r2SCAN predicts that PuWB3 in P21/m has a states at Fermi level with spin-orbit coupling of 0.39 per eV per atom. r2SCAN gives MgAgAu2 in I4/mmm a mean Bader charge (Mg) of 1.63 e, a mean Bader charge (Ag) of -0.09 e and a mean Bader charge (Au) of -0.77 e. r²SCAN+rVV10 predicts that Ag2BiCl6 in P42/mnm has a field gradient Vzz (Ag) of 1.99 ×10²¹ V/m², a field gradient's asymmetry (Ag) of 0.85, a field gradient Vzz (Bi) of 7.52 ×10²¹ V/m², a field gradient's asymmetry (Bi) of 0.42, a quadrupole coupling size (Bi) of 76.8 MHz and a highest NQR line (Bi) of 12.6 MHz. r2SCAN gives Hf6CuBi2 in P-62m a states at Fermi level with spin-orbit coupling of 0.64 per eV per atom. r2SCAN predicts that Pt4CuGa in C2/m has an elastic constant (C11) of 290 GPa, an elastic constant (C12) of 194 GPa, an elastic constant (C13) of 199 GPa, an elastic constant (C22) of 368 GPa, an elastic constant (C23) of 143 GPa and an elastic constant (C33) of 367 GPa. r2SCAN predicts that Sr2Sn in Fm-3m has a calculated least direct gap of 0.71 eV and a calculated band gap with spin-orbit coupling of 0.65 eV. r2SCAN predicts that Zr3Ni3PdAs4 in Pm has a states at the Fermi level per eV per atom of its element (Zr 4d) of 0.28, a states at the Fermi level per eV per atom of its element (Ni 3d) of 0.17, a states at the Fermi level per eV per atom of its element (Pd 4d) of 0.093, a states at the Fermi level per eV per atom of its element (As 4s) of 0.005 and a states at the Fermi level per eV per atom of its element (As 4p) of 0.072. r²SCAN+rVV10 shifted to the HSE06 gap predicts that C34H44 in P-1 has a refractive index at long wavelengths of 1.85, an electronic permittivity of 3.42, a refractive index at 589 nm of 2.30, a birefringence at long wavelengths of 0.501, a birefringence at 589 nm of 1.300 and an onset of direct absorption at 1 per μm of 2.08 eV.